Within DFT (r2SCAN), osmium diffusion via vacancies in IrO2 (space group P42/mnm) (on Ir's site, paired with a vacancy of Ir) is found to have a Q_Bader(Os), lowest-energy state of 2.44 e, a magnetic moment of Os in the lowest-energy state of 0 μB, a defect relaxation volume in the ground state of -2.0 Å3 and a d_min(Os-O) in the lowest-energy configuration of 1.82 Å.
Within DFT (r2SCAN), Os migration by the vacancy mechanism in VN (space group P-6m2) (on V's site, paired with a vacancy of V) is found to have a Bader atomic charge of osmium in the transition-state configuration of 1.07 e, a magnetic moment of Os at the transition state of 0 μB, a saddle-point relaxation volume of 5.2 Å3 and a shortest Os-N interatomic distance at the saddle point of 2.02 Å.
Within DFT (r2SCAN), Os migration by the vacancy mechanism in V2N (space group P-31m) (on V's site, paired with a vacancy of V) is found to have a Bader atomic charge of osmium in the transition-state configuration of -0.33 e, a magnetic moment of Os at the transition state of 0 μB, a saddle-point relaxation volume of 1.6 Å3, a shortest Os-N interatomic distance at the saddle point of 2.00 Å and a shortest Os-V interatomic distance at the saddle point of 2.30 Å.
Within DFT (r2SCAN), osmium diffusion via vacancies in Mo2C (space group Pbcn) (on Mo's site, paired with a vacancy of Mo, axes a < c < b) is found to have a Q_Bader(Os), lowest-energy state of 0.01 e, a magnetic moment of Os in the lowest-energy state of 0 μB, a defect relaxation volume in the ground state of -5.7 Å3 and a d_min(Os-C) in the lowest-energy configuration of 2.06 Å.
Within DFT (r2SCAN), an Os_{Ti} center in TiN (space group Fm-3m) is found to have a QTAIM atomic charge q(Os) of 1.09 e, an atomic magnetic moment of osmium of 0 μB, a defect relaxation volume of 0.9 Å3 and a nearest Os–N separation of 2.15 Å.